First-principles data

* Y2AuSi2 (P4/mbm), (100) surface, 10.2 Å film: r2SCAN meta-GGA mean distance to the nearest neighbour 2.670 Å, distance between the film's outermost nuclei 9.040 Å, shortest distance between two atoms 2.414 Å
* Ca3ZnAl3Sn2 (No. 189), (10-10)-oriented surface, 18.8 Å thick: r2SCAN meta-GGA mean distance to the nearest neighbour 2.884 Å, distance between the film's outermost nuclei 17.77 Å, shortest distance between two atoms 2.781 Å
* Sc3Ir2Zn (No. 123), (110)-oriented surface, 4.5 Å thick: r2SCAN meta-GGA mean distance to the nearest neighbour 2.650 Å, distance between the film's outermost nuclei 2.369 Å, shortest distance between two atoms 2.610 Å
* hafnium oxide, (110) thin film, ~11 Å thick, outermost O replaced by S: DFT (PBEsol) mean distance to the nearest neighbour 2.118 Å, height between the outermost atoms 10.99 Å, distance from a replaced site to the nearest atom of the rest of the film 2.444 Å